DFT results

amorphous LaAlO3 network, reaction La-O + H2O → La-OH + H-O of one molecule with one La-O bond, at one 2.5 Å bond picked for a low transition state, with the attacked La bonded to 6 O, and the leaving O to 1 Al and 3 La at angles of 91°, 111° and 141° to the bond, in the product
functional: r2SCAN+rVV10
remark: a learned potential made the glass; other bonds change too; the attacked bond doesn't fully break
r(La_attacked–O_leaving): 2.53 Å
interatomic distance from the attacked La center to the O of the reacting molecule: 2.48 Å
O(molecule)–H(transferred) distance: 2.06 Å
distance between the leaving O and the transferred H: 0.98 Å